Simulation summary

Li4BeN2 (R-3m)
functional: the Bethe-Salpeter equation (on r2SCAN's bands)
binding energy of the lowest singlet exciton by the Bethe-Salpeter equation: 0.566 eV
height of the first bright exciton above the lowest singlet: 389 meV
total oscillator strength of the first bright exciton: 0.71 per nm³
height of the lowest singlet exciton above the lowest triplet: 141.1 meV

ReTc3 (Pm-3m)
functional: PBEsol
logarithmic mean energy of the phonons that couple: 17.3 meV
London penetration depth without defects: 29 nm
coherence length without defects: 28 nm
spread of the superconducting gap over the Fermi surface: 45 %
product of λ and the phonons' mean square energy: 383 meV²

LiTiPdIn (F-43m)
functional: r2SCAN
static permittivity: 32

Sr2Bi2ICl (P4/nmm)
functional: r2SCAN
width of the clear window above the lowest plasmon: 0.00 eV
width of the hyperbolic range of photon energy: 2.23 eV
chroma C*: 43
lightness L*: 81
redness a*: -4
yellowness b*: 42